Calculated properties

According to PET-OMAD-S (machine-learned potential), rhombohedral Ba4InZn2 in R-3m, No. 166 has a ΔEf of -0.2 eV/atom.
According to PET-MAD-S 1.6 (machine-learned potential), monoclinic As2Ga7P3Sb2 in Cm, No. 8 has a ΔEf of -0.4 eV/atom.
At the MACE-MPA-0+D3(BJ) (machine-learned potential) level, monoclinic As2Ga3InP2 in Cm, No. 8 shows a ΔEf of -0.3 eV/atom.
According to DFT-PBEsol, monoclinic S3W2 in P2_1/m, No. 11 has a ΔEf of -0.6 eV/atom.
At the DFT-HSE06 level, Ta7Nb in I4/mmm (remark: doubtful: it includes the strain energy of another functional's geometry) shows a ΔEf of 0.0 eV/atom.
At the SevenNet-l3i5+D3(BJ) (machine-learned potential) level, orthorhombic BiHO6Se2 in Cmc2_1, No. 36 shows a ΔEf of -0.9 eV/atom.
At the DFT-r2SCAN level, trigonal Rh3SbZn2 in P-3m1, No. 164 shows a ΔEf of -0.5 eV/atom.
At the DFT-HSE06 level, orthorhombic AlCa2CuZn2 in Cmcm, No. 63 shows a ΔEf of -0.2 eV/atom.
According to DFT-r2SCAN, monoclinic O3SnTa in C2, No. 5 has a ΔEf of -2.4 eV/atom.
According to DFT-HSE06, tetragonal Ag2Ta3 in I4/mmm, No. 139 (remark: doubtful: it includes the strain energy of another functional's geometry) has a ΔEf of 0.1 eV/atom.
According to rev-vdW-DF2, a sheet of Hf2SnS4Se2 in Cm (1 layer) has a ΔEf of -1.1 eV/atom.
According to DFT-HSE06, rhombohedral As2SbSn in R3m, No. 160 (remark: doubtful: it includes the strain energy of another functional's geometry) has a ΔEf of 0.1 eV/atom.
At the optB88-vdW level, Hf4Ir3Cu in I4/mmm shows a ΔEf of -0.8 eV/atom.
At the DFT (LDA) level, tetragonal Al2FeGa4Y2 in I4/mmm, No. 139 (remark: doubtful: it includes the strain energy of another functional's geometry) shows a ΔEf of -0.5 eV/atom.
According to MACE-MPA-0 (machine-learned potential), Cu2ZnGa2Se5 in Cm has a ΔEf of -0.5 eV/atom.
According to SevenNet-0 (machine-learned potential), hexagonal FeGeTa in P-62m, No. 189 has a ΔEf of -0.3 eV/atom.
According to DFT-HSE06, orthorhombic AuGaZr in Pnma, No. 62 (remark: doubtful: it includes the strain energy of another functional's geometry) has a ΔEf of -0.7 eV/atom.
According to mBEEF, RbLi2InCl6 in R-3 (remark: doubtful: it includes the strain energy of another functional's geometry) has a ΔEf of -1.8 eV/atom.
According to DFT-r2SCAN, SnGe6Se5Te2 in Imm2 has a ΔEf of -0.1 eV/atom.
According to DFT-PBEsol, cubic GeS6SiSr2 in Fm-3m, No. 225 has a ΔEf of -0.9 eV/atom.
At the DFT-r2SCAN level, monoclinic Ni2Pd4SnSr2 in C2, No. 5 shows a ΔEf of -0.4 eV/atom.
At the r2SCAN+SOC level, monoclinic GaPtS in P2_1, No. 4 (remark: doubtful: it includes the strain energy of another functional's geometry) shows a ΔEf of -0.6 eV/atom.
At the DFT-HSE06 level, rhombohedral Mo3Si2W3 in R32, No. 155 shows a ΔEf of -0.2 eV/atom.
At the r2SCAN+rVV10 level, hexagonal Ge2NiZr6 in P-62m, No. 189 (remark: doubtful: it includes the strain energy of another functional's geometry) shows a ΔEf of -0.6 eV/atom.
At the DFT (LDA) level, tetragonal Cs2FeH4 in I4/mmm, No. 139 (remark: doubtful: it includes the strain energy of another functional's geometry) shows a ΔEf of 0.0 eV/atom.
At the SOGGA11 level, triclinic S2Se2Te2Zr3 in P1, No. 1 (remark: doubtful: it includes the strain energy of another functional's geometry) shows a ΔEf of -1.3 eV/atom.
At the r2SCAN+D3(BJ)-ATM level, tetragonal Al3La4O10 in I4/mmm, No. 139 shows a ΔEf of -3.6 eV/atom.
At the PET-OMat-S (machine-learned potential) level, cubic Ga4MgSc8Zn3 in Pm-3m, No. 221 shows a ΔEf of -0.5 eV/atom.
According to DFT (LDA), tetragonal Co5ScZr4 in P4/mmm, No. 123 (remark: doubtful: it includes the strain energy of another functional's geometry) has a ΔEf of -0.2 eV/atom.
According to PET-MAD-S 1.6 (machine-learned potential), orthorhombic Ca4Ge3Nb4Sn in Amm2, No. 38 has a ΔEf of -0.5 eV/atom.
According to DFT-r2SCAN, cubic BeCr4Ru8Sn3 in Pm-3m, No. 221 (remark: not the ground state) has a ΔEf of -0.1 eV/atom.
According to r2SCAN-L, tetragonal AlFe6Ga in P4/mmm, No. 123 has a ΔEf of -0.2 eV/atom.